Within ωB97M-V/SMD//B3LYP-D4, Si–O bond cleavage in Si(OH)3-OAl(OH)2(H2O) (aluminum silicate cluster model) by H3PO4 in aqueous solution (extra explicit waters: 3, etchant: 1 M, mechanism: associative) (remark: this method missed its lab check; the metal has fewer neighbors than in many solids, so may react far more easily than its film; the metal may hold too few waters; forms with a further bridge, which can be much lower, were left out) is found to have a maximum Gibbs energy rise from the reactants or any minimum to a later transition state at 25 °C of 58.0 kJ mol⁻¹ and a log10(k_Eyring/s⁻¹) per bond at 25 °C with 1 mol/L etchant of 2.6.

Within RPBE on rescaled PBEsol geometries, the solute Mo on the (0001) surface of Ru in P63/mmc (unreconstructed, with the A step (close-packed, with a square microfacet), on the vicinal (01-19) surface with terraces 10.5 Å wide on average, between A and B steps in turn, one Mo per 8.1 Å of step, with Mo in place of a top-layer Ru atom in the terrace's middle) is found to have a local magnetic moment on Mo of 0.0 μB.

An O atom (bonded to 3 In and 1 Zn at 1.89 to 2.27 Å) in InGaZnO4 in the amorphous phase (quenched sample no. 8, free of defects) was studied in LAK on r2SCAN geometries (remark: such values missed their lab check; a learned potential made the glass), where its ¹⁷O quadrupolar coupling constant C_Q equals 2.03 MHz.

Within DFT (r2SCAN), an O atom (bonded to 2 In and 2 Zn; 3.60 Å from the defect) at an O vacancy (charge +2; the missing O was bonded to 4 In; nearest metals In at 2.1 Å, In at 2.2 Å, In at 2.4 Å, In at 2.8 Å and In at 3.6 Å) in amorphous InZnO_x (In/Zn = 5/1) (remark: not checked against measurements; a learned potential made the glass; without the cell's charged background, about 0.2 eV higher per unit of positive charge; with the core hole its sign may differ) is found to have an initial-state O 1s core-level binding energy shift relative to the O average in the defect-free film of 0.31 eV and an O 1s binding energy shift without final-state effects, relative to the same atom in the absence of the defect of -0.07 eV.